Calculated properties

With r2SCAN, we obtain for intermetallic CaPtCu4 [P-6m2] a rigidity modulus of 48 GPa and a modulus of elasticity in tension of 128 GPa.

With r2SCAN, we obtain for Na4RuIr3Ge4 [Pm] a heat of formation of -0.27 eV per atom.